Within r2SCAN+U with independent particles and r2SCAN+U's gap, CrVO4 (Cc) is found to have a variation of the optical absorption onset with polarisation of 0.09 eV, a high-frequency dielectric constant ε_∞ in the independent-particle approximation of 9.11, an absorption coefficient at 589 nm of 23.35 per μm and a photovoltaic efficiency limit for an absorber thickness of 50 nm of 16.3 %.

Cd2TiNbO6 (R-3) (gap: HSE06, wavelength: 589, thickness: 500) was studied in r2SCAN with independent particles and HSE06's gap, where its variation of the optical absorption onset with polarisation equals 0.00 eV, its absorption coefficient at 589 nm equals 0.00 per μm, its photovoltaic efficiency limit for an absorber thickness of 500 nm equals 6.2 %, its high-frequency dielectric constant ε_∞ in the independent-particle approximation equals 4.80 and its Abbe number (ν_d) equals 9.2.